Relaxed structures from a DFT study of Ge on Zr's site next to Y on Zr's site in ZrO2 (P21/c)

They can include metastable forms and reference structures, such as a clean host or a free molecule. Learned potentials proposed many of the starting structures, and made any amorphous part.

A periodic cell (GeO96YZr46, charge -1), relaxed in HSE06:
144
Lattice="-4.2653 -10.3944 -5.2491 4.2653 -10.3944 5.2491 -11.1837 5.1972 5.2491" pbc="T T T"
Zr -3.355 -10.249 -3.741
O -4.925 -9.062 -2.793
O -4.48 -6.53 -2.492
O -4.509 -11.707 -2.429
O -2.557 -4.373 -1.894
O -2.579 -14.689 -1.836
O -7.749 -9.466 -1.839
O -2.605 -9.522 -1.837
Zr -6.068 -10.613 -1.51
Zr -6.013 -5.377 -1.5
Zr -3.808 -13.223 -1.089
Zr -8.94 -7.999 -1.093
Zr -3.795 -8.03 -1.118
O -2.11 -17.289 -0.77
O -7.273 -12.081 -0.765
O -2.098 -12.105 -0.785
O -12.387 -6.902 -0.782
O -7.24 -6.871 -0.772
O -2.086 -6.922 -0.802
O -0.233 -19.826 -0.285
O -0.204 -14.362 -0.136
O -5.387 -14.326 -0.113
O -10.496 -9.128 -0.13
O -5.374 -9.119 -0.134
O -0.238 -9.138 -0.13
O -0.214 -3.975 -0.117
O -10.538 -3.947 -0.127
O -5.406 -3.935 -0.074
O -4.942 -11.661 0.148
O -10.057 -6.464 0.12
O -4.895 -6.454 0.133
O -3.05 -13.905 0.787
O -8.181 -8.689 0.795
O -3.043 -8.701 0.781
O -13.406 -3.512 0.769
O -8.211 -3.489 0.792
O -2.959 -3.494 0.822
Zr -1.382 -17.968 1.124
Zr -6.501 -12.777 1.111
Zr -1.346 -12.774 1.104
Zr -11.626 -7.598 1.092
Zr -6.475 -7.554 1.104
Zr -1.348 -7.562 1.097
Zr -11.662 -2.398 1.076
Zr -6.485 -2.378 1.093
Zr -1.286 -2.326 1.117
Zr -4.251 -15.373 1.534
Zr 0.901 -15.393 1.533
Zr -9.39 -10.178 1.521
Zr -4.264 -10.17 1.523
Zr 0.861 -10.162 1.497
Zr -9.4 -4.979 1.526
Zr 0.908 -4.977 1.524
Zr -4.222 -4.921 1.508
Zr -4.26 0.226 1.529
O -7.694 -11.289 1.84
O -2.597 -11.314 1.839
O -12.781 -6.094 1.848
O -7.692 -6.092 1.848
O -2.542 -6.094 1.84
O -7.702 -0.894 1.834
O -2.555 -16.515 1.858
O -2.564 -0.897 1.865
O -5.822 -14.263 2.503
O -0.695 -14.278 2.452
O -10.956 -9.078 2.498
O -5.828 -9.056 2.506
O -0.643 -9.028 2.502
O -10.974 -3.866 2.497
O -0.633 -3.852 2.522
O -5.817 -3.848 2.521
O -5.82 1.343 2.496
O -5.371 -16.92 2.742
O -10.509 -11.752 2.744
O -0.272 -11.629 2.664
O -10.481 -6.544 2.749
O -10.512 -1.329 2.736
O -5.377 -11.731 2.76
O -5.371 -6.522 2.774
O -0.212 -6.519 2.755
O -5.37 -1.325 2.754
O -8.637 -14.687 3.391
O -3.488 -14.691 3.415
O -8.638 -9.505 3.425
O -3.493 -9.471 3.4
O 1.719 -9.482 3.384
O -8.639 -4.295 3.407
O -3.484 -4.283 3.419
O -8.639 0.917 3.399
Zr -6.939 -15.825 3.723
Zr -12.074 -10.633 3.722
Zr -6.945 -10.631 3.741
Zr -1.807 -10.602 3.719
Zr -12.075 -5.428 3.719
Zr -6.939 -5.414 3.732
Zr -1.785 -5.411 3.723
Zr -12.082 -0.226 3.714
Zr -6.952 -0.201 3.716
Zr -9.884 -13.276 4.137
Y 0.556 -13.1 4.123
Zr 0.469 -8.015 4.143
Zr -9.849 -2.811 4.141
Zr -4.696 -13.215 4.153
Zr -9.835 -8.022 4.151
Zr -4.708 -8.015 4.159
Zr -4.704 -2.813 4.155
Zr -9.88 2.419 4.195
O -8.151 -12.133 4.437
O -3.003 -12.088 4.458
O 2.453 -11.871 4.476
O -8.138 -6.885 4.49
O -3.003 -6.877 4.47
O -8.145 -1.691 4.454
O -6.272 -9.133 5.137
O -1.121 -9.093 5.106
O -6.266 -3.94 5.13
O -10.976 -11.745 5.376
O -5.824 -11.668 5.373
O -0.71 -11.587 5.387
O -10.945 -6.474 5.355
O -5.82 -6.479 5.44
O -0.653 -6.456 5.371
O -10.948 -1.289 5.38
O -5.818 -1.263 5.374
O -10.702 3.691 5.648
O -3.922 -8.706 6.019
O 1.209 -8.7 6.023
O -9.09 -3.495 6.008
O -3.949 -3.501 6.047
O -8.997 1.609 6.014
O -9.093 -8.667 6.058
Zr -2.23 -7.575 6.339
Zr -7.394 -2.378 6.339
Zr -7.406 -7.558 6.395
Zr -5.136 -10.166 6.785
Zr -5.158 -4.976 6.795
O -8.567 -11.316 7.042
O -3.466 -6.123 7.103
O -8.583 -6.038 7.132
O -8.591 -0.933 7.11
O -6.782 -3.879 7.737
O -6.687 -9.007 7.756
O -6.381 -6.4 8.153
Ge -7.918 -5.312 8.804

A periodic cell (GeO96YZr46, charge -3), relaxed in HSE06:
144
Lattice="-4.2653 -10.3944 -5.2491 4.2653 -10.3944 5.2491 -11.1837 5.1972 5.2491" pbc="T T T"
Zr -3.362 -10.176 -3.724
O -4.915 -9.063 -2.747
O -4.45 -11.714 -2.496
O -4.46 -6.545 -2.503
O -2.601 -14.698 -1.828
O -7.741 -9.489 -1.846
O -2.605 -9.511 -1.824
O -2.625 -4.299 -1.831
Zr -6.045 -10.619 -1.535
Zr -6.041 -5.43 -1.527
Zr -3.797 -13.206 -1.092
Zr -8.969 -8.035 -1.094
Zr -3.801 -8.018 -1.095
O -2.086 -17.308 -0.799
O -7.268 -12.084 -0.783
O -2.083 -12.113 -0.819
O -12.393 -6.924 -0.805
O -7.257 -6.919 -0.795
O -2.093 -6.903 -0.805
O -0.191 -19.532 -0.128
O -5.391 -14.298 -0.118
O -0.227 -14.334 -0.119
O -10.554 -9.134 -0.091
O -5.373 -9.131 -0.147
O -0.238 -9.131 -0.148
O -5.381 -3.966 -0.118
O -10.553 -3.942 -0.124
O -0.225 -3.943 -0.109
O -4.939 -11.672 0.106
O -10.076 -6.466 0.1
O -4.911 -6.478 0.101
O -4.788 -1.412 0.298
O -3.035 -13.911 0.778
O -8.226 -8.7 0.787
O -3.05 -8.686 0.814
O -13.349 -3.469 0.812
O -8.212 -3.52 0.8
O -3.002 -3.538 0.782
Zr -1.334 -17.986 1.091
Zr -6.503 -12.783 1.099
Zr -1.295 -12.771 1.095
Zr -11.639 -7.582 1.094
Zr -6.505 -7.573 1.091
Zr -1.325 -7.561 1.113
Zr -11.634 -2.365 1.099
Zr -6.476 -2.36 1.088
Zr -1.35 -2.383 1.096
Zr -4.233 -15.369 1.52
Zr 0.891 -15.359 1.542
Zr -9.41 -10.185 1.542
Zr -4.268 -10.189 1.509
Zr -9.415 -4.979 1.508
Zr -4.252 -4.974 1.518
Zr 0.892 -4.977 1.54
Zr -4.263 0.209 1.516
Zr 0.873 -10.193 1.554
O -2.534 -16.515 1.838
O -2.563 -11.352 1.769
O -7.725 -11.31 1.837
O -12.828 -6.071 1.806
O -7.747 -6.114 1.827
O -7.698 -0.904 1.848
O -2.552 -6.102 1.851
O -2.514 -0.907 1.851
O -5.93 -9.094 2.42
O -0.518 -8.914 2.429
O -5.83 -14.287 2.495
O -0.724 -14.308 2.511
O -10.981 -9.059 2.514
O -10.978 -3.861 2.494
O -5.826 -3.837 2.5
O -0.655 -3.83 2.511
O 0.002 -11.882 2.564
O -5.839 1.308 2.583
O -5.362 -16.953 2.74
O -5.404 -11.777 2.724
O -10.514 -6.543 2.714
O -5.427 -6.454 2.666
O -10.53 -1.337 2.749
O -10.523 -11.731 2.758
O -0.201 -6.46 2.761
O -5.381 -1.317 2.802
O -8.645 -14.698 3.439
O -3.511 -14.745 3.431
O -3.676 -9.71 3.396
O -8.66 -9.522 3.43
O 1.687 -9.517 3.421
O -8.661 -4.308 3.408
O -3.503 -4.298 3.42
O -8.683 0.854 3.465
Ge -2.086 -10.67 3.629
Zr -6.936 -15.821 3.703
Zr -12.089 -10.623 3.733
Zr -6.913 -10.6 3.72
Zr -12.071 -5.417 3.711
Zr -6.951 -5.404 3.708
Zr -1.762 -5.409 3.745
Zr -12.099 -0.204 3.723
Zr -6.944 -0.221 3.742
Zr 0.413 -13.156 4.146
Zr -9.844 -8.011 4.143
Y -4.703 -7.977 4.146
Zr -4.705 -2.813 4.145
Zr -9.832 -13.203 4.156
Zr -4.697 -13.232 4.157
Zr 0.441 -8.048 4.166
Zr -9.854 -2.825 4.156
Zr -9.85 2.375 4.159
O 2.188 -12.113 4.448
O -8.129 -6.924 4.43
O -3 -12.194 4.461
O -8.125 -12.095 4.461
O -2.851 -6.898 4.491
O -8.146 -1.718 4.461
O -6.276 -3.905 5.113
O -6.343 -9.179 5.192
O -0.996 -8.986 5.328
O -10.943 -6.444 5.29
O -10.942 -11.654 5.373
O -5.789 -11.676 5.369
O -5.872 -6.395 5.394
O -0.569 -6.401 5.375
O -10.95 -1.261 5.375
O -5.825 -1.26 5.391
O -10.946 3.929 5.378
O 1.344 -8.782 6.013
O -9.111 -8.661 6.05
O -9.074 -3.504 6.022
O -3.952 -3.487 6.045
O -9.094 1.725 6.065
O -3.912 -8.694 6.155
Zr -7.381 -7.576 6.35
Zr -7.393 -2.393 6.345
Zr -2.185 -7.602 6.357
Zr -5.131 -10.16 6.778
Zr -5.141 -4.978 6.779
O -8.574 -11.266 7.073
O -3.429 -6.058 7.08
O -8.519 -6.05 7.059
O -8.574 -0.885 7.078
O -6.718 -9.047 7.781
O -6.694 -3.855 7.753
O -6.225 -6.536 8.01
Zr -7.815 -5.42 8.969

A periodic cell (GeO96YZr46, charge -1), relaxed in DD-r2SCAN (20.6% exact exchange):
144
Lattice="-4.2734 -10.3983 -5.2344 4.2734 -10.3983 5.2344 -11.1317 5.1992 5.2344" pbc="T T T"
Zr -3.364 -10.254 -3.729
O -4.932 -9.064 -2.775
O -4.469 -6.536 -2.495
O -4.5 -11.711 -2.429
O -2.578 -4.4 -1.865
O -2.598 -14.717 -1.811
O -7.752 -9.492 -1.813
O -2.622 -9.546 -1.812
Zr -6.055 -10.611 -1.504
Zr -6 -5.374 -1.498
Zr -3.805 -13.221 -1.085
Zr -8.921 -7.996 -1.09
Zr -3.791 -8.026 -1.114
O -2.089 -17.32 -0.788
O -7.241 -12.107 -0.778
O -2.08 -12.131 -0.803
O -12.34 -6.926 -0.8
O -7.207 -6.895 -0.788
O -2.065 -6.948 -0.822
O -0.248 -19.83 -0.273
O -0.214 -14.365 -0.129
O -5.381 -14.333 -0.107
O -10.475 -9.132 -0.125
O -5.368 -9.124 -0.126
O -0.246 -9.141 -0.124
O -0.223 -3.972 -0.111
O -10.517 -3.949 -0.12
O -5.396 -3.938 -0.071
O -4.921 -11.664 0.141
O -10.022 -6.462 0.113
O -4.874 -6.454 0.125
O -3.054 -13.888 0.803
O -8.173 -8.669 0.814
O -3.049 -8.68 0.799
O -13.384 -3.487 0.789
O -8.2 -3.469 0.807
O -2.962 -3.473 0.835
Zr -1.368 -17.984 1.115
Zr -6.479 -12.787 1.109
Zr -1.336 -12.783 1.1
Zr -11.589 -7.604 1.089
Zr -6.452 -7.562 1.1
Zr -1.339 -7.57 1.093
Zr -11.626 -2.402 1.074
Zr -6.461 -2.383 1.089
Zr -1.277 -2.326 1.11
Zr -4.233 -15.385 1.529
Zr 0.902 -15.402 1.528
Zr -9.361 -10.187 1.517
Zr -4.25 -10.178 1.519
Zr 0.864 -10.169 1.494
Zr -9.37 -4.985 1.521
Zr 0.907 -4.982 1.519
Zr -4.207 -4.926 1.503
Zr -4.244 0.221 1.524
O -2.525 -16.504 1.831
O -7.649 -11.269 1.817
O -2.567 -11.294 1.814
O -12.724 -6.071 1.822
O -7.648 -6.072 1.825
O -2.511 -6.073 1.814
O -7.659 -0.872 1.809
O -2.537 -0.878 1.846
O -5.803 -14.268 2.502
O -0.691 -14.28 2.452
O -10.923 -9.079 2.496
O -5.813 -9.056 2.507
O -0.64 -9.031 2.5
O -10.941 -3.864 2.495
O -5.8 -3.848 2.52
O -0.629 -3.849 2.519
O -5.802 1.346 2.494
O -5.34 -16.928 2.728
O -10.462 -11.763 2.729
O -5.345 -11.737 2.746
O -0.255 -11.635 2.652
O -10.436 -6.549 2.735
O -0.195 -6.524 2.74
O -10.466 -1.331 2.722
O -5.339 -1.327 2.741
O -5.337 -6.523 2.758
O -8.617 -14.713 3.402
O -3.48 -14.719 3.423
O -8.621 -9.532 3.439
O -3.489 -9.496 3.41
O 1.718 -9.501 3.389
O -8.618 -4.318 3.416
O -3.478 -4.304 3.427
O -8.619 0.895 3.407
Zr -6.904 -15.825 3.712
Zr -12.025 -10.63 3.711
Zr -6.912 -10.629 3.732
Zr -1.786 -10.601 3.708
Zr -12.027 -5.424 3.708
Zr -6.903 -5.409 3.721
Zr -1.764 -5.407 3.711
Zr -12.031 -0.218 3.704
Zr -6.917 -0.196 3.706
Zr -9.844 -13.275 4.129
Zr -4.668 -13.215 4.141
Y 0.574 -13.099 4.108
Zr -9.794 -8.017 4.139
Zr -4.682 -8.011 4.148
Zr 0.482 -8.014 4.13
Zr -9.807 -2.806 4.128
Zr -4.677 -2.808 4.145
Zr -9.837 2.427 4.179
O -8.097 -12.16 4.406
O -2.962 -12.114 4.425
O 2.479 -11.878 4.442
O -2.962 -6.899 4.438
O -8.089 -1.713 4.423
O -8.083 -6.908 4.46
O -6.245 -9.137 5.131
O -1.106 -9.098 5.097
O -6.238 -3.943 5.126
O -10.888 -6.471 5.333
O -0.623 -6.456 5.348
O -10.917 -11.74 5.354
O -5.781 -11.67 5.351
O -0.682 -11.589 5.366
O -5.776 -6.478 5.418
O -10.89 -1.283 5.358
O -5.775 -1.26 5.354
O -10.644 3.701 5.622
O -3.905 -8.686 6.021
O 1.213 -8.684 6.023
O -9.059 -3.473 6.008
O -8.962 1.628 6.014
O -9.066 -8.641 6.066
O -3.934 -3.479 6.053
Zr -2.198 -7.582 6.32
Zr -7.35 -2.385 6.322
Zr -7.361 -7.563 6.379
Zr -5.099 -10.174 6.764
Zr -5.122 -4.984 6.78
O -8.494 -11.287 6.998
O -3.415 -6.102 7.064
O -8.514 -6.015 7.097
O -8.525 -0.911 7.072
O -6.648 -9.008 7.741
O -6.756 -3.887 7.731
O -6.325 -6.399 8.124
Ge -7.86 -5.3 8.772

A periodic cell (GeO96YZr46, charge -3), relaxed in DD-r2SCAN (20.6% exact exchange):
144
Lattice="-4.2734 -10.3983 -5.2344 4.2734 -10.3983 5.2344 -11.1317 5.1992 5.2344" pbc="T T T"
Zr -3.368 -10.182 -3.714
O -4.918 -9.062 -2.733
O -4.44 -11.719 -2.496
O -4.45 -6.546 -2.501
O -2.615 -14.72 -1.804
O -7.745 -9.515 -1.819
O -2.621 -9.535 -1.798
O -2.639 -4.32 -1.808
Zr -6.034 -10.615 -1.532
Zr -6.029 -5.424 -1.522
Zr -3.793 -13.203 -1.089
Zr -8.951 -8.03 -1.092
Zr -3.796 -8.014 -1.092
O -2.066 -17.332 -0.816
O -7.233 -12.112 -0.803
O -2.066 -12.134 -0.831
O -12.343 -6.95 -0.827
O -7.223 -6.944 -0.814
O -2.075 -6.927 -0.822
O -0.198 -19.538 -0.122
O -5.384 -14.303 -0.111
O -0.234 -14.338 -0.112
O -10.531 -9.138 -0.086
O -5.367 -9.133 -0.141
O -0.246 -9.134 -0.141
O -5.374 -3.967 -0.11
O -10.531 -3.943 -0.118
O -0.231 -3.945 -0.103
O -4.918 -11.67 0.1
O -10.042 -6.463 0.095
O -4.89 -6.476 0.095
O -4.766 -1.41 0.292
O -3.041 -13.888 0.799
O -8.219 -8.674 0.806
O -3.058 -8.665 0.839
O -8.205 -3.488 0.816
O -3.005 -3.517 0.802
O -13.325 -3.444 0.83
Zr -1.323 -17.993 1.087
Zr -6.482 -12.792 1.095
Zr -1.287 -12.777 1.096
Zr -11.601 -7.587 1.092
Zr -6.482 -7.577 1.087
Zr -1.316 -7.566 1.112
Zr -11.597 -2.368 1.095
Zr -6.452 -2.363 1.084
Zr -1.34 -2.386 1.094
Zr -4.217 -15.378 1.517
Zr 0.894 -15.366 1.536
Zr -9.379 -10.191 1.536
Zr -4.258 -10.196 1.504
Zr -9.384 -4.981 1.503
Zr -4.236 -4.978 1.514
Zr 0.894 -4.981 1.535
Zr -4.247 0.207 1.51
Zr 0.872 -10.198 1.554
O -2.503 -16.494 1.814
O -7.68 -11.286 1.809
O -2.534 -11.327 1.759
O -7.7 -6.086 1.798
O -2.521 -6.077 1.825
O -12.767 -6.047 1.781
O -7.653 -0.877 1.817
O -2.484 -0.882 1.826
O -5.911 -9.091 2.418
O -0.508 -8.907 2.426
O -5.811 -14.288 2.495
O -0.718 -14.308 2.509
O -10.947 -9.056 2.513
O -10.945 -3.856 2.493
O -5.809 -3.833 2.498
O -0.651 -3.828 2.511
O 0.017 -11.888 2.556
O -5.822 1.314 2.58
O -5.33 -16.959 2.727
O -5.377 -11.786 2.706
O -10.476 -11.735 2.743
O -10.467 -6.544 2.702
O -5.396 -6.457 2.653
O -0.182 -6.459 2.748
O -10.482 -1.336 2.734
O -5.351 -1.317 2.787
O -3.508 -14.773 3.444
O -3.695 -9.759 3.419
O -8.639 -9.547 3.44
O 1.68 -9.54 3.432
O -8.642 -4.331 3.418
O -3.5 -4.325 3.435
O -8.627 -14.728 3.451
O -8.664 0.831 3.476
Ge -2.095 -10.678 3.621
Zr -6.902 -15.819 3.693
Zr -12.039 -10.619 3.722
Zr -6.878 -10.597 3.709
Zr -12.022 -5.411 3.702
Zr -6.915 -5.398 3.698
Zr -1.743 -5.405 3.735
Zr -12.049 -0.198 3.713
Zr -6.911 -0.213 3.731
Zr -9.79 -13.201 4.143
Zr -4.673 -13.23 4.141
Zr 0.428 -13.154 4.134
Zr -9.801 -8.007 4.132
Y -4.673 -7.976 4.13
Zr -9.811 -2.819 4.144
Zr -4.679 -2.806 4.134
Zr -9.807 2.382 4.145
Zr 0.451 -8.043 4.154
O -2.951 -12.224 4.416
O -8.068 -12.122 4.426
O 2.217 -12.139 4.417
O -8.072 -6.946 4.397
O -2.8 -6.937 4.448
O -8.088 -1.742 4.426
O -6.246 -3.907 5.105
O -6.313 -9.181 5.181
O -5.745 -11.675 5.345
O -0.973 -8.985 5.321
O -10.887 -6.441 5.273
O -10.881 -11.652 5.351
O -5.828 -6.394 5.371
O -0.541 -6.397 5.356
O -10.892 -1.258 5.354
O -5.781 -1.256 5.369
O -10.886 3.936 5.356
O 1.351 -8.76 6.018
O -9.077 -8.641 6.05
O -9.041 -3.481 6.024
O -3.939 -3.459 6.051
O -9.062 1.754 6.067
O -3.9 -8.666 6.16
Zr -7.335 -7.58 6.332
Zr -2.157 -7.607 6.34
Zr -7.347 -2.396 6.328
Zr -5.095 -10.167 6.757
Zr -5.104 -4.983 6.759
O -8.506 -11.245 7.034
O -8.456 -6.029 7.021
O -3.372 -6.029 7.034
O -8.505 -0.858 7.036
O -6.653 -3.852 7.738
O -6.677 -9.046 7.764
O -6.171 -6.538 7.98
Zr -7.758 -5.415 8.944

A periodic cell (GeO96YZr46, charge -1), relaxed in r2SCAN:
144
Lattice="-4.2817 -10.4501 -5.2588 4.2817 -10.4501 5.2588 -11.1779 5.2251 5.2588" pbc="T T T"
Zr -3.372 -10.301 -3.749
O -4.949 -9.108 -2.788
O -4.478 -6.569 -2.505
O -4.508 -11.771 -2.44
O -2.587 -4.425 -1.869
O -2.605 -14.795 -1.813
O -2.629 -9.597 -1.815
O -7.778 -9.544 -1.817
Zr -6.073 -10.668 -1.509
Zr -6.017 -5.406 -1.503
Zr -3.818 -13.292 -1.093
Zr -3.805 -8.071 -1.121
Zr -8.952 -8.041 -1.098
O -2.094 -17.411 -0.798
O -7.265 -12.171 -0.787
O -2.086 -12.196 -0.813
O -12.382 -6.965 -0.809
O -2.071 -6.986 -0.831
O -7.231 -6.932 -0.797
O -0.249 -19.925 -0.269
O -5.403 -14.405 -0.109
O -0.218 -14.437 -0.131
O -10.515 -9.178 -0.126
O -5.391 -9.169 -0.127
O -0.251 -9.187 -0.127
O -10.557 -3.969 -0.122
O -5.418 -3.957 -0.073
O -0.227 -3.992 -0.113
O -4.935 -11.721 0.142
O -10.054 -6.494 0.115
O -4.888 -6.485 0.126
O -3.067 -13.953 0.813
O -8.204 -8.708 0.823
O -3.062 -8.72 0.807
O -13.432 -3.5 0.798
O -8.23 -3.482 0.816
O -2.975 -3.487 0.842
Zr -1.372 -18.069 1.122
Zr -6.501 -12.846 1.116
Zr -1.341 -12.842 1.107
Zr -11.628 -7.638 1.096
Zr -6.474 -7.595 1.108
Zr -1.344 -7.602 1.1
Zr -11.665 -2.409 1.081
Zr -6.484 -2.39 1.097
Zr -1.282 -2.332 1.117
Zr -4.252 -15.457 1.534
Zr 0.901 -15.474 1.533
Zr -9.397 -10.233 1.522
Zr -4.268 -10.223 1.524
Zr 0.858 -10.215 1.497
Zr -9.407 -5.005 1.526
Zr 0.906 -5.002 1.525
Zr -4.226 -4.946 1.508
Zr -4.263 0.227 1.529
O -2.535 -16.582 1.834
O -7.678 -11.322 1.821
O -2.578 -11.347 1.816
O -12.77 -6.097 1.824
O -7.677 -6.098 1.828
O -2.522 -6.099 1.818
O -7.687 -0.872 1.812
O -2.547 -0.878 1.85
O -5.83 -14.338 2.513
O -0.7 -14.349 2.464
O -10.968 -9.124 2.507
O -5.84 -9.1 2.517
O -0.652 -9.075 2.51
O -10.986 -3.883 2.506
O -5.827 -3.866 2.53
O -0.638 -3.867 2.529
O -5.829 1.354 2.504
O -5.358 -17.014 2.742
O -10.499 -11.822 2.743
O -0.257 -11.694 2.666
O -10.473 -6.583 2.748
O -10.503 -1.34 2.735
O -5.364 -11.796 2.759
O -5.356 -6.557 2.772
O -0.196 -6.557 2.754
O -5.358 -1.335 2.754
O -8.652 -14.791 3.423
O -3.497 -14.796 3.444
O 1.711 -9.552 3.408
O -3.506 -9.547 3.431
O -8.653 -4.344 3.438
O -3.495 -4.329 3.448
O -8.655 0.896 3.43
O -8.656 -9.583 3.459
Zr -6.931 -15.909 3.732
Zr -12.07 -10.688 3.73
Zr -1.796 -10.658 3.728
Zr -12.073 -5.456 3.726
Zr -6.931 -5.442 3.741
Zr -1.774 -5.438 3.731
Zr -12.077 -0.224 3.723
Zr -6.944 -0.201 3.725
Zr -6.938 -10.686 3.751
Zr -9.884 -13.344 4.147
Y 0.567 -13.17 4.127
Zr 0.475 -8.057 4.148
Zr -9.849 -2.825 4.146
Zr -4.692 -13.285 4.158
Zr -9.836 -8.063 4.157
Zr -4.706 -8.056 4.165
Zr -4.701 -2.827 4.162
Zr -9.88 2.435 4.196
O -8.129 -12.224 4.421
O -2.977 -12.178 4.441
O -8.123 -1.726 4.438
O 2.475 -11.946 4.46
O -8.116 -6.947 4.476
O -2.978 -6.937 4.453
O -1.12 -9.145 5.12
O -6.269 -3.964 5.149
O -6.276 -9.183 5.153
O -10.958 -11.796 5.38
O -5.804 -11.727 5.378
O -0.687 -11.648 5.392
O -10.93 -6.503 5.358
O -5.799 -6.51 5.444
O -0.629 -6.487 5.375
O -10.932 -1.288 5.384
O -5.799 -1.265 5.38
O -10.688 3.723 5.645
O -9.1 -3.487 6.042
O -9.003 1.642 6.05
O -9.106 -8.681 6.099
O -3.927 -8.725 6.055
O 1.21 -8.724 6.056
O -3.956 -3.492 6.086
Zr -7.392 -7.597 6.41
Zr -2.211 -7.615 6.352
Zr -7.382 -2.392 6.353
Zr -5.127 -10.221 6.794
Zr -5.149 -5.005 6.808
O -8.533 -11.339 7.025
O -3.434 -6.128 7.091
O -8.557 -6.043 7.123
O -8.563 -0.911 7.099
O -6.685 -9.053 7.776
O -6.791 -3.903 7.767
O -6.353 -6.436 8.158
Ge -7.902 -5.33 8.814

A periodic cell (GeO96YZr46, charge -3), relaxed in r2SCAN:
144
Lattice="-4.2817 -10.4501 -5.2588 4.2817 -10.4501 5.2588 -11.1779 5.2251 5.2588" pbc="T T T"
Zr -3.377 -10.228 -3.734
O -4.936 -9.106 -2.746
O -4.45 -11.779 -2.506
O -4.459 -6.579 -2.512
O -2.624 -14.799 -1.807
O -7.771 -9.568 -1.821
O -2.629 -9.587 -1.801
O -2.646 -4.345 -1.81
Zr -6.051 -10.673 -1.536
Zr -6.047 -5.455 -1.526
Zr -3.807 -13.274 -1.096
Zr -8.982 -8.075 -1.099
Zr -3.81 -8.058 -1.1
O -2.072 -17.422 -0.825
O -7.256 -12.177 -0.812
O -2.07 -12.201 -0.843
O -12.386 -6.988 -0.835
O -7.246 -6.983 -0.823
O -2.08 -6.966 -0.831
O -0.204 -19.637 -0.123
O -5.406 -14.377 -0.112
O -0.238 -14.411 -0.114
O -10.572 -9.184 -0.089
O -5.39 -9.179 -0.142
O -0.249 -9.182 -0.14
O -10.572 -3.963 -0.119
O -5.396 -3.988 -0.111
O -0.236 -3.965 -0.104
O -4.931 -11.729 0.102
O -10.074 -6.494 0.096
O -4.904 -6.507 0.097
O -4.783 -1.411 0.288
O -3.053 -13.953 0.808
O -8.25 -8.713 0.815
O -3.07 -8.704 0.844
O -13.375 -3.458 0.838
O -8.235 -3.502 0.827
O -3.019 -3.528 0.813
Zr -1.328 -18.077 1.095
Zr -6.503 -12.851 1.103
Zr -1.291 -12.837 1.102
Zr -11.642 -7.62 1.098
Zr -6.504 -7.611 1.095
Zr -1.322 -7.599 1.119
Zr -11.637 -2.376 1.102
Zr -6.476 -2.369 1.09
Zr -1.344 -2.394 1.101
Zr -4.236 -15.449 1.523
Zr 0.893 -15.439 1.542
Zr -9.416 -10.237 1.541
Zr -4.273 -10.241 1.511
Zr -9.421 -5.001 1.508
Zr -4.255 -4.999 1.519
Zr 0.893 -5.002 1.54
Zr -4.267 0.211 1.515
Zr 0.87 -10.244 1.557
O -2.513 -16.571 1.817
O -2.54 -11.376 1.753
O -7.708 -11.338 1.811
O -12.814 -6.074 1.784
O -7.729 -6.113 1.801
O -2.531 -6.103 1.829
O -7.682 -0.877 1.822
O -2.494 -0.88 1.828
O -5.937 -9.134 2.432
O -0.528 -8.96 2.442
O -5.838 -14.358 2.505
O -0.726 -14.376 2.521
O -10.993 -9.101 2.523
O -10.992 -3.875 2.504
O -5.836 -3.852 2.509
O -0.66 -3.848 2.522
O 0.012 -11.94 2.575
O -5.849 1.32 2.588
O -5.349 -17.045 2.74
O -5.394 -11.843 2.721
O -10.504 -6.577 2.716
O -5.414 -6.49 2.668
O -10.519 -1.343 2.748
O -10.513 -11.795 2.757
O -0.183 -6.496 2.761
O -5.37 -1.325 2.799
O -3.7 -9.798 3.434
O -8.678 -4.357 3.439
O -3.525 -14.851 3.465
O -8.662 -14.806 3.471
O -8.675 -9.598 3.461
O 1.678 -9.59 3.453
O -3.517 -4.351 3.456
O -8.699 0.833 3.496
Ge -2.09 -10.728 3.638
Zr -6.928 -15.902 3.712
Zr -12.084 -10.677 3.742
Zr -6.905 -10.654 3.729
Zr -12.068 -5.443 3.721
Zr -6.943 -5.429 3.717
Zr -12.095 -0.203 3.733
Zr -1.752 -5.437 3.755
Zr -6.938 -0.219 3.751
Zr -9.843 -8.052 4.149
Zr -9.833 -13.272 4.161
Zr -4.694 -13.298 4.16
Zr 0.421 -13.224 4.152
Zr 0.445 -8.087 4.171
Y -4.699 -8.019 4.15
Zr -9.854 -2.837 4.162
Zr -4.702 -2.826 4.151
Zr -9.849 2.39 4.163
O -2.965 -12.288 4.435
O -8.103 -12.186 4.442
O 2.219 -12.203 4.433
O -8.106 -6.984 4.413
O -8.122 -1.754 4.442
O -2.819 -6.974 4.465
O -6.278 -3.928 5.128
O -6.346 -9.228 5.204
O -0.996 -9.04 5.333
O -10.927 -6.474 5.3
O -10.923 -11.71 5.377
O -5.769 -11.732 5.372
O -5.852 -6.426 5.397
O -0.546 -6.432 5.382
O -10.934 -1.264 5.38
O -5.805 -1.261 5.394
O -10.928 3.956 5.382
O 1.34 -8.795 6.054
O -9.117 -8.68 6.083
O -9.083 -3.494 6.059
O -3.961 -3.473 6.084
O -9.102 1.765 6.101
O -3.922 -8.707 6.192
Zr -7.368 -7.613 6.364
Zr -2.171 -7.642 6.371
Zr -7.379 -2.404 6.359
Zr -5.124 -10.213 6.787
Zr -5.131 -5.003 6.789
O -8.497 -6.057 7.05
O -8.545 -11.298 7.062
O -3.393 -6.058 7.062
O -8.544 -0.859 7.064
O -6.715 -9.09 7.799
O -6.691 -3.871 7.773
O -6.201 -6.572 8.018
Zr -7.796 -5.446 8.987
